According to r2SCAN+SOC, ScYIr4 (space group F-43m) has a mean density of states in a window of roughly ±0.2 eV centred on E_F of 0.705 states/eV per atom.